{"compound": "α-AlF3(01-12) at its sixfold site", "system": "top Al atom (originally bonded to 6 F) carrying 3 Me2amd (the surface has 3 F fewer; Me2amd = N,N'-dimethylacetamidinate), 1.92 nm² cell", "method": "r2SCAN+rVV10", "remark": "a state may be metastable", "Bader charge of the Al atom [e]": 2.54, "combined Bader charge of the ligands [e]": -2.30, "displacement of the Al atom away from the surface [Å]": 2.40, "shortest Al–surface bond length [Å]": 1.90, "number of bonds still linking the Al atom to the surface": 1}